Calculated properties

Q: What does PBE give for monoclinic Co2WMoO8 in P2, monoclinic ([100] axis strained by -3.6%, remaining dimensions unchanged)?
A: The magnetic moment is 0.50 μB/atom.

Task: estimate the rev-vdW-DF2 result for trigonal CdSnPCl in P3m1, trigonal.
Answer: formation energy -0.21 eV/atom

Task: estimate the PET-MAD-S 1.6 (machine-learned potential) result for orthorhombic CaPbZr2S6 in Pmm2, orthorhombic.
Answer: volume 26.0 Å³/atom

Task: estimate the LDA+U result for tetragonal magnesium hafnate (MgHfO3) in P4mm, tetragonal (in the unit cell of MgTiO3).
Answer: calculated smallest direct gap 2.638 eV

Task: estimate the SevenNet-0 (machine-learned potential) result for monoclinic HfCo2NiSi4 in Pm, monoclinic.
Answer: bulk modulus 152 GPa

Q: What does PBE give for tetragonal Li2MnFeO4 in I-4m2, tetragonal (uniaxial [110] strain of +2%)?
A: The volume is 9.1 Å³/atom.

Task: estimate the LDA result for monoclinic Bi2Sb2S3Te3 in C2/m, monoclinic (remark: doubtful: the gap is so narrow that the bands may be crossed or inverted).
Answer: calculated band gap 0.03 eV

In experiments on LiCl (rock-salt, Fm-3m), the band gap is 9.5 eV (approximate).
Task: estimate the PBE+D3 result for CsCl-type lithium chloride.
Answer: calculated smallest direct gap 5.194 eV